Compound & Space group & Method & C_abs/V of a small sphere in water (400–700 nm) [μm²/μm³] & C_abs/V of a small sphere in water (700–1350 nm) [μm²/μm³] \\
\hline
Pt₄YLa & F-43m & DFT (r2SCAN) & 13 & 4.6 \\
Sn₅Cu₂La₄ & C2/m & DFT (r2SCAN) & 15 & 4.8 \\